DFT results

HSE06 run on germanium-I, substitutional Mg dopant (Mg_{Ge}), at the measured lattice, charge -1, spin 1/2, about Cs symmetry, nucleus: Ge with 4 Ge at 2.42 to 2.46 Å, 2.42 Å from the atom with the most spin, mean of 2 alike (remark: not fully relaxed; probably depends on the cell's size; sensitive to the k-mesh; the isotropic part lacks core polarization) finished: germanium-73 hyperfine tensor eigenvalue closest to zero = -0.82 MHz, ⁷³Ge A-tensor principal component (second largest in magnitude) = 3.84 MHz, principal component of A(⁷³Ge) with the largest absolute value = 4.41 MHz